Simulation summary

Task: estimate the SevenNet-l3i5 (machine-learned potential) result for an I-on-S substitution (IS) in stannite-type Ag₂ZnSnS₄ (1-in-16 replacement).
Answer: substitution energy 0.28 eV

Task: estimate the LDA result for the (010) surface of Sc4NS (C2/m) (6.7 Å film).
Answer: work function 3.15 eV

Q: What does PBEsol give for a sheet of InCrS3?
A: The largest spin moment on one atom is 2.729 μB.

Q: What does r²SCAN+rVV10 give for a neutral Te vacancy (VTe) (next to 2 Ti and 1 Zr) in a sheet of ZrTi₃Te₈ (vs. pure elements, 36 atoms/cell)?
A: The formation energy is 2.00 eV.

Q: What does r²SCAN0 give for Au₈SiGeO₈ (P-4, No. 81)?
A: The calculated band gap is 2.44 eV.

Task: estimate the r²SCAN result for Cd2SPo (I-42d).
Answer: formation energy -0.56 eV/atom

Q: What does r²SCAN give for a neutral Ti vacancy in Ti2Te (I4/mmm) (27-atom cell)?
A: The density of states within about 0.4 eV of the Fermi level is 0.810 states/eV per atom.

Q: What does LDA give for a neutral Si vacancy (VSi) in Mg₂Ir₂Si (P4/mbm, No. 127) (vs. pure elements, 40 atoms/cell) (remark: doubtful: it includes the strain energy of another functional's geometry)?
A: The formation energy is 2.64 eV.